First-principles data

1. orthorhombic TiOI (space group Pmmn, No. 59), gap: HSE06, wavelength: 589, thickness: 500: r2SCAN+U+rVV10 with independent particles and HSE06's gap variation of the optical absorption onset with polarisation 0.19 eV, absorption coefficient at 589 nm 0.03 per μm, photovoltaic efficiency limit for an absorber thickness of 500 nm 8.6 %, high-frequency dielectric constant ε∞ in the independent-particle approximation 5.01
2. KZnP (space group P63/mmc), gap: HSE06, wavelength: 589, thickness: 500: r2SCAN with independent particles and HSE06's gap variation of the optical absorption onset with polarisation 1.23 eV, absorption coefficient at 589 nm 3.62 per μm, photovoltaic efficiency limit for an absorber thickness of 500 nm 27.2 %, high-frequency dielectric constant ε∞ in the independent-particle approximation 6.85
3. spinel magnesium indium selenide, gap: G0W0, wavelength: 589, thickness: 500: r2SCAN+rVV10 with independent particles and G0W0's gap variation of the optical absorption onset with polarisation 0.00 eV, absorption coefficient at 589 nm 0.01 per μm, photovoltaic efficiency limit for an absorber thickness of 500 nm 11.8 %, high-frequency dielectric constant ε∞ in the independent-particle approximation 6.66
4. trigonal ordered La2SnBr0.5Cl1.5 (space group P3m1, No. 156), gap: HSE06, wavelength: 589, thickness: 500: r2SCAN+rVV10 with independent particles and HSE06's gap variation of the optical absorption onset with polarisation 0.34 eV, absorption coefficient at 589 nm 30.33 per μm, photovoltaic efficiency limit for an absorber thickness of 500 nm 9.4 %, high-frequency dielectric constant ε∞ in the independent-particle approximation 11.47
5. rhombohedral gadolinium oxyfluoride, gap: HSE06, wavelength: 589, thickness: 500: r2SCAN with independent particles and HSE06's gap variation of the optical absorption onset with polarisation 0.24 eV, absorption coefficient at 589 nm 0.00 per μm, high-frequency dielectric constant ε∞ in the independent-particle approximation 3.31, Abbe number 57.4
6. BaAlH5 (space group Pna21), gap: G0W0, wavelength: 589, thickness: 500: r2SCAN with independent particles and G0W0's gap variation of the optical absorption onset with polarisation 0.32 eV, absorption coefficient at 589 nm 0.00 per μm, high-frequency dielectric constant ε∞ in the independent-particle approximation 3.75, Abbe number 28.9
7. monoclinic zirconium trisulfide (space group P21/m, No. 11), gap: own, wavelength: 589, thickness: 500: r2SCAN with independent particles and r2SCAN's gap variation of the optical absorption onset with polarisation 0.22 eV, absorption coefficient at 589 nm 9.05 per μm, photovoltaic efficiency limit for an absorber thickness of 500 nm 19.8 %, high-frequency dielectric constant ε∞ in the independent-particle approximation 7.68
8. CsRbH2 (space group R-3m), gap: HSE06, wavelength: 589, thickness: 500: r2SCAN+rVV10 with independent particles and HSE06's gap variation of the optical absorption onset with polarisation 0.02 eV, absorption coefficient at 589 nm 0.00 per μm, high-frequency dielectric constant ε∞ in the independent-particle approximation 2.77, Abbe number 15.3
9. tetragonal Cs3Cd2F7 (space group I4/mmm, No. 139), gap: HSE06, wavelength: 589, thickness: 500: r2SCAN+rVV10 with independent particles and HSE06's gap variation of the optical absorption onset with polarisation 0.07 eV, absorption coefficient at 589 nm 0.00 per μm, high-frequency dielectric constant ε∞ in the independent-particle approximation 2.43, Abbe number 75.5
10. monoclinic Cs4Sn3I2Br10 (space group C2/m, No. 12), gap: HSE06, wavelength: 1550, thickness: 500: r2SCAN+rVV10 with independent particles and HSE06's gap variation of the optical absorption onset with polarisation 0.13 eV, absorption coefficient at 1550 nm 10.63 per μm, photovoltaic efficiency limit for an absorber thickness of 500 nm 16.5 %, high-frequency dielectric constant ε∞ in the independent-particle approximation 8.02
11. rhombohedral Na4SrP2 (space group R-3m, No. 166), gap: HSE06, wavelength: 589, thickness: 500: r2SCAN with independent particles and HSE06's gap variation of the optical absorption onset with polarisation 0.08 eV, absorption coefficient at 589 nm 5.39 per μm, photovoltaic efficiency limit for an absorber thickness of 500 nm 28.4 %, high-frequency dielectric constant ε∞ in the independent-particle approximation 6.73
12. monoclinic Cs3PO3S (space group P21/m, No. 11), gap: HSE06, wavelength: 589, thickness: 500: r2SCAN with independent particles and HSE06's gap variation of the optical absorption onset with polarisation 0.18 eV, absorption coefficient at 589 nm 0.00 per μm, high-frequency dielectric constant ε∞ in the independent-particle approximation 3.07, Abbe number 36.8
13. CsRb2Na3P2 (space group P3m1), gap: HSE06, wavelength: 589, thickness: 500: r2SCAN with independent particles and HSE06's gap variation of the optical absorption onset with polarisation 0.58 eV, absorption coefficient at 589 nm 20.69 per μm, photovoltaic efficiency limit for an absorber thickness of 500 nm 11.8 %, high-frequency dielectric constant ε∞ in the independent-particle approximation 6.73
14. ZrCuSiAs-type LaZnAsO (space group P4/nmm), gap: G0W0, wavelength: 808, thickness: 500: r2SCAN with independent particles and G0W0's gap variation of the optical absorption onset with polarisation 0.59 eV, absorption coefficient at 808 nm 0.00 per μm, photovoltaic efficiency limit for an absorber thickness of 500 nm 4.3 %, high-frequency dielectric constant ε∞ in the independent-particle approximation 8.22
15. cubic Lu2CdSe4 (space group Fd-3m, No. 227), gap: G0W0, wavelength: 589, thickness: 500: r2SCAN+rVV10 with independent particles and G0W0's gap variation of the optical absorption onset with polarisation 0.00 eV, absorption coefficient at 589 nm 1.09 per μm, photovoltaic efficiency limit for an absorber thickness of 500 nm 16.4 %, high-frequency dielectric constant ε∞ in the independent-particle approximation 5.96
16. Ga5Al(BO3)6 (space group P-1), gap: G0W0, wavelength: 265, thickness: 500: r2SCAN with independent particles and G0W0's gap variation of the optical absorption onset with polarisation 0.78 eV, absorption coefficient at 265 nm 0.00 per μm, high-frequency dielectric constant ε∞ in the independent-particle approximation 3.02, Abbe number 90.2
17. pyrite-type MgTe2 (space group Pa-3), gap: HSE06, wavelength: 500, thickness: 500: r2SCAN with independent particles and HSE06's gap variation of the optical absorption onset with polarisation 0.00 eV, absorption coefficient at 500 nm 13.39 per μm, photovoltaic efficiency limit for an absorber thickness of 500 nm 12.1 %, high-frequency dielectric constant ε∞ in the independent-particle approximation 8.40